DFT results

r2SCAN+rVV10 predicts that an O atom (bonded to C and Ti) of intact adsorbed Ti(OMe)4 on NiSi(010) (clean surface, Pnma indexing, b = shortest axis) (coverage 0.89 per nm²) (remark: the thin slab distorts; the surface is metastable, as it has a lower form; partly dissociated, with a bond stretched by over 18%) has a bond length O-C of 1.41 Å, a bond length O-Ti of 1.77 Å and a height above the adsorbate-free surface's top heavy atom of 3.1 Å. r2SCAN+rVV10 predicts that an O atom (in CH3O; bonded to C, and to 3 Ru of the surface) of the adsorbed product of the step MeOH → OMe* + H* (MeOH dissociates at a bond to H) on O(2×2)/Ru(0001) surface with hcp-site O at 1/4 ML coverage (coverage 0.99 per nm²) (remark: the product may have lower forms) has a bond length O-C of 1.43 Å, a shortest bond length O-Ru (to the surface) of 2.12 Å, a longest bond length O-Ru (to the surface) of 2.15 Å and a height above the adsorbate-free surface's top heavy atom of 0.4 Å.